Calculated properties

[r2SCAN] Sr2NiIr2 in Immm: optical reflectivity R at 450 nm = 47 %, optical reflectivity R at 550 nm = 47 %, optical reflectivity R at 633 nm = 51 %, optical reflectivity R at 650 nm = 52 %
[r2SCAN] AgNb(PO₄)₂ in No. 12: 4d orbital population per Ag atom (occupied states) = 9.8, occupied Ag 4d band center relative to the valence band maximum = -1.16 eV, 4d orbital population per Nb atom (occupied states) = 2.5, occupied Nb 4d band center relative to the valence band maximum = -6.01 eV, 3p orbital population per P atom (occupied states) = 1.0, occupied P 3p band center relative to the valence band maximum = -6.35 eV
[r2SCAN+U] Sr₂NiTeO₆ in No. 87: Ni quadrupolar coupling magnitude = 5.50 MHz, highest Ni NQR frequency = 2.75 MHz, principal EFG component V_zz at the Te site = 1.06 ×10²¹ V/m², asymmetry parameter η of the Te EFG tensor = 0.00
[r2SCAN] Sr₂Pd₄Ge₃Bi in No. 115: G = 22.8 GPa, Young's modulus of elasticity = 63.0 GPa, Poisson ratio = 0.38, calculated density = 8.06 g/cm3, bulk modulus = 86.7 GPa, universal anisotropy index A^U = 0.61